Computed values

Q: What does r2SCAN with semicore states give for an O atom (bonded to 1 In and 2 Zn at 1.87 to 2.08 Å) in amorphous InGaZnO4 of low density (5.53 g/cm³) (defect-free, quenched sample 8) (remark: such values missed their lab check; a learned potential made the glass)?
A: The oxygen-17 quadrupolar coupling C_Q is 4.40 MHz.